Computed values

Compound; Symmetry; System; Method; Strain energy per atom [meV/atom]; Average in-plane stress (tensile positive) [GPa]
GaHf2O6Rb; P4/mmm, tetragonal; (110) biaxial strain, ε = +3%; MACE-MPA-0+D3(BJ) (machine-learned potential); 22.25; 7.646